Simulation summary

formula & symmetry & case & method & remark & result \\
\hline
NiAl & Pm-3m, #221 & randomly located oxygen interstitial defects (O_i), 2.8 per 100 lattice sites & DFT (PBEsol) & not fully relaxed & closest O···O contact 2.49 Å; shortest O–Al distance 1.74 Å; shortest O–Ni distance 1.90 Å; closest Al···Al contact 2.66 Å; shortest Al–Ni distance 2.28 Å; closest Ni···Ni contact 2.38 Å \\
TaSi2 & P6222, #180 & randomly located oxygen interstitial defects (O_i), 12.2 per 100 lattice sites & DFT (PBEsol) & the interstitials may not be on their most stable site & closest O···O contact 2.33 Å; shortest O–Ta distance 2.00 Å; shortest O–Si distance 1.64 Å; closest Ta···Ta contact 2.87 Å; shortest Ta–Si distance 2.40 Å; closest Si···Si contact 2.32 Å \\
Rh & Fm-3m, #225 & randomly located oxygen interstitial defects (O_i), 5.8 per 100 lattice sites & DFT (PBEsol) & - & closest O···O contact 2.64 Å; shortest O–Rh distance 1.88 Å; closest Rh···Rh contact 2.42 Å \\
TaN & Fm-3m, #225 & oxygen atoms randomly occupying nitrogen lattice sites, 5.8 per 100 lattice sites, or 12% of the N sites & DFT (PBEsol) & the perfect host distorts too; many defects may have changed form on relaxing; a cell changed shape, which a film might not allow; not fully relaxed & closest O···O contact 2.39 Å; shortest O–N distance 2.48 Å; shortest O–Ta distance 2.05 Å; closest N···N contact 2.57 Å; shortest N–Ta distance 2.02 Å; closest Ta···Ta contact 2.75 Å \\